Simulation summary

a-GeSe, reaction Ge-Se + H2O → Ge-OH + H-Se of one molecule with one Ge-Se bond, post-reaction structure for one scissile bond (2.52 Å, chosen for a low TS), attacked Ge center bound to 3 Se, leaving-group Se to 2 Ge at 89° to the scissile bond / r2SCAN+rVV10 (remark: a learned potential made the glass; the attacked bond doesn't fully break) / Bader charge on the attacked Ge atom: 0.98 e / net Bader charge on the departing Se: -0.16 e / q_Bader(O of the molecule): -1.27 e / Bader charge q(H) of the transferred atom: -0.03 e